Simulation summary

Calculations on a nanosheet of BiSbSeTe2 in P2/m (1 layer) with PBE+D3(BJ) yield a calculated band-gap energy of 0.73 eV.
Calculations on the InGa4As5(11-20) surface in R3m (8.3 Å film) with DFT (PBE) yield an EA of 3.91 eV.
Calculations on the point defect V_N^{0} in rock-salt InN (32-atom cell, In-rich) with DFT (PBE) yield a defect formation energy of 1.55 eV.
With HSE06 hybrid DFT, we obtain for Cd5S3Se2 in R3m a calculated maximum gap around the Fermi energy of 1.651 eV and a calculated energy gap between occupied and unoccupied states of 1.651 eV.
Calculations on the SiSn(11-20) surface in P6_3/mmc (7.6 Å film) with DFT (PBEsol) yield a mean distance to the closest neighbouring atom of 2.741 Å, a vertical distance between the film's topmost and bottommost nuclei of 6.073 Å and a shortest interatomic distance of 2.700 Å.
With DFT (PBEsol), we obtain for the Ca2CuO2Cl2(100) surface in I4/mmm (7.7 Å film) a surface energy γ of 0.77 J/m2.
Calculations on Si5GeN8 in I-4 with DFT (PBEsol) yield a polycrystalline shear modulus in the Voigt-Reuss-Hill approximation of 137.0 GPa, a Young's modulus (Voigt–Reuss–Hill average) of 347.5 GPa, an alloy formation enthalpy from the I-43d parent compounds Ge3N4 and Si3N4 of 3.646 meV/atom, a Poisson's ratio from the Hill-averaged bulk and shear moduli of 0.269, an empirical Vickers hardness estimate of 20.68 GPa and a longitudinal acoustic velocity (polycrystalline average) of 10.53 km/s.
Calculations on the TaNbC(11-20) surface in P3m1 (7.8 Å film) with DFT (PBE) yield a mean distance to the closest neighbouring atom of 2.125 Å, a vertical distance between the film's topmost and bottommost nuclei of 6.124 Å and a shortest interatomic distance of 2.090 Å.
Calculations on HgIn in R-3m (under +2.4% of biaxial strain in the (0001) plane) with optB86b-vdW yield an average DOS within approximately ±0.4 eV of the Fermi level of 0.422 states/eV per atom.
Calculations on the (11-20) surface of In2Ga3PAs4 in R3m (8.2 Å film) with r2SCAN meta-GGA yield an ionization energy of 5.26 eV.
Calculations on the point defect V_C^{0} (site 4 of 4) in Si2C3 in I-4m2 (50-atom cell, C-rich) with r2SCAN meta-GGA yield a defect formation energy of 4.05 eV.
With DFT-LDA, we obtain for a nanosheet of BiSbSe3 in R3m (1 layer) an ionization energy of 5.66 eV.